Simulation summary

Compound & System & Theory & Remark & Result \\
\hline
WCl5 adsorbed on hydroxylated β-Ga2O3(010), with 5.8 terminal OH and 5.8 bridging OH per nm² & coverage 0.73 per nm², intact & r2SCAN+rVV10 & a bond of the surface opens & deformation energy of the substrate 5.36 eV; deformation energy of the adsorbate 2.07 eV; adsorbate-surface interaction energy E_int at the adsorbed geometry -10.07 eV; dispersion component of the adsorption energy from the nonlocal correlation functional -0.64 eV; change in zero-point energy upon adsorption 0.03 eV; highest harmonic vibrational frequency of the adsorbate 371 cm⁻¹ \\
W(CO)6/α-cristobalite SiO2(101) with 4.9 Si–CH3 nm⁻² & coverage 0.61 per nm², intact & r2SCAN+rVV10 & - & deformation energy of the substrate 0.05 eV; deformation energy of the adsorbate 0.01 eV; adsorbate-surface interaction energy E_int at the adsorbed geometry -0.45 eV; dispersion component of the adsorption energy from the nonlocal correlation functional -0.38 eV \\
Ti(NMe2)4 adsorbed on bare In0.5Ga0.5As(110) & coverage 0.51 per nm², intact & r2SCAN+rVV10 & the alloy is an ordered stand-in & deformation energy of the substrate 0.63 eV; deformation energy of the adsorbate 1.56 eV; adsorbate-surface interaction energy E_int at the adsorbed geometry -3.74 eV; dispersion component of the adsorption energy from the nonlocal correlation functional -0.82 eV \\
NO adsorbed on a free monolayer of WS2 & coverage 0.72 per nm², intact & r2SCAN+rVV10 & - & deformation energy of the substrate 0.00 eV; deformation energy of the adsorbate 0.00 eV; adsorbate-surface interaction energy E_int at the adsorbed geometry -0.13 eV; dispersion component of the adsorption energy from the nonlocal correlation functional -0.09 eV; change in zero-point energy upon adsorption 0.02 eV; highest harmonic vibrational frequency of the adsorbate 1927 cm⁻¹ \\
acetic acid adsorbed on GaN(10-10), with one F on each top Ga and one H on each top N & coverage 1.01 per nm², intact & r2SCAN+rVV10 & - & deformation energy of the substrate 0.12 eV; deformation energy of the adsorbate 0.06 eV; adsorbate-surface interaction energy E_int at the adsorbed geometry -1.20 eV; dispersion component of the adsorption energy from the nonlocal correlation functional -0.24 eV \\
H2 adsorbed on amorphous HfO2 with 6.7 F per nm² & coverage 0.84 per nm², intact & r2SCAN+rVV10 & one small patch, and a learned potential made the glass; the surface is metastable, as it has a lower form & deformation energy of the substrate 0.02 eV; deformation energy of the adsorbate 0.00 eV; adsorbate-surface interaction energy E_int at the adsorbed geometry -0.23 eV; dispersion component of the adsorption energy from the nonlocal correlation functional -0.05 eV; change in zero-point energy upon adsorption 0.11 eV; highest harmonic vibrational frequency of the adsorbate 4303 cm⁻¹ \\
SF6 over fluorinated c-Y2O3(111) (bixbyite, 3.1 F_br per nm²) & coverage 0.52 per nm², intact & r2SCAN+rVV10 & - & deformation energy of the substrate 0.01 eV; deformation energy of the adsorbate 0.03 eV; adsorbate-surface interaction energy E_int at the adsorbed geometry -0.54 eV; dispersion component of the adsorption energy from the nonlocal correlation functional -0.27 eV \\
tetrakis(dimethylamido)hafnium(IV) on the clean TaC(100) surface & coverage 0.78 per nm², intact & r2SCAN+rVV10 & - & deformation energy of the substrate 0.75 eV; deformation energy of the adsorbate 2.41 eV; adsorbate-surface interaction energy E_int at the adsorbed geometry -6.81 eV; dispersion component of the adsorption energy from the nonlocal correlation functional -1.33 eV \\
zinc-blende ZnS(110) with one H2S per top-layer Zn, one in three split into SH and H, with adsorbed SiH2Cl2 & coverage 0.82 per nm², intact & r2SCAN+rVV10 & - & deformation energy of the substrate 0.01 eV; deformation energy of the adsorbate 0.01 eV; adsorbate-surface interaction energy E_int at the adsorbed geometry -0.44 eV; dispersion component of the adsorption energy from the nonlocal correlation functional -0.23 eV; change in zero-point energy upon adsorption 0.02 eV; highest harmonic vibrational frequency of the adsorbate 2291 cm⁻¹ \\
Ta(NMe2)5 adsorbed on bare TiN(111), ending in Ti & coverage 0.68 per nm², intact & r2SCAN+rVV10 & the slab's magnetism is unchecked; the slab's magnetism is probably much exaggerated; at best metastable, as a reacted form is lower in r2SCAN+rVV10 & deformation energy of the substrate 0.04 eV; deformation energy of the adsorbate 0.21 eV; adsorbate-surface interaction energy E_int at the adsorbed geometry -1.41 eV; dispersion component of the adsorption energy from the nonlocal correlation functional -0.92 eV \\
trisilylamine adsorbed on bare hexagonal La2O3(0001) & coverage 0.83 per nm², intact & r2SCAN+rVV10 & - & deformation energy of the substrate 1.38 eV; deformation energy of the adsorbate 5.08 eV; adsorbate-surface interaction energy E_int at the adsorbed geometry -7.85 eV; dispersion component of the adsorption energy from the nonlocal correlation functional -0.59 eV \\
Si2H6 adsorbed on single-layer WSe2 without a substrate & coverage 0.66 per nm², intact & r2SCAN+rVV10 & - & deformation energy of the substrate 0.00 eV; deformation energy of the adsorbate 0.05 eV; adsorbate-surface interaction energy E_int at the adsorbed geometry -0.33 eV; dispersion component of the adsorption energy from the nonlocal correlation functional -0.24 eV \\
aniline adsorbed on bare Si(111), with adatoms and rest atoms (2×2) & coverage 0.65 per nm², intact & r2SCAN+rVV10 & - & deformation energy of the substrate 0.54 eV; deformation energy of the adsorbate 2.02 eV; adsorbate-surface interaction energy E_int at the adsorbed geometry -3.80 eV; dispersion component of the adsorption energy from the nonlocal correlation functional -0.42 eV \\
GaMe3 adsorbed on bare monoclinic ZrO2(001) & coverage 0.93 per nm², intact & r2SCAN+rVV10 & the surface is metastable, as it has a lower form & deformation energy of the substrate 0.53 eV; deformation energy of the adsorbate 0.84 eV; adsorbate-surface interaction energy E_int at the adsorbed geometry -2.98 eV; dispersion component of the adsorption energy from the nonlocal correlation functional -0.46 eV \\
B2H6 on Ge(100)-(2×1) where every dimer carries one OH on one atom and one H on the other, the OH always on the same side of the row & coverage 0.78 per nm², intact & r2SCAN+rVV10 & - & deformation energy of the substrate 0.03 eV; deformation energy of the adsorbate 0.01 eV; adsorbate-surface interaction energy E_int at the adsorbed geometry -0.35 eV; dispersion component of the adsorption energy from the nonlocal correlation functional -0.18 eV \\
OH on clean ZrN(100) & coverage 0.73 per nm², intact & r2SCAN+rVV10 & the program warned about an electronic state & deformation energy of the substrate 0.58 eV; deformation energy of the adsorbate 0.01 eV; adsorbate-surface interaction energy E_int at the adsorbed geometry -5.25 eV; dispersion component of the adsorption energy from the nonlocal correlation functional -0.06 eV; change in zero-point energy upon adsorption 0.08 eV; highest harmonic vibrational frequency of the adsorbate 3921 cm⁻¹ \\